Calculated properties

Task: estimate the r2SCAN+rVV10 result for a surface N atom (bonded to 3 Al, and to Si of the adsorbate; 0.2 Å above the adsorbate-free surface's top heavy atom; one of 2 alike) beside reacted Si2Cl6 (split into Cl4Si2 (on Al and N) and 2 × Cl (on Al)) on bare AlN(10-10) (coverage 1.08 per nm²) (remark: other products may be lower).
Answer: shortest bond length N-Al 1.95 Å, longest bond length N-Al 1.99 Å and bond length N-Si (to the adsorbate) 1.72 Å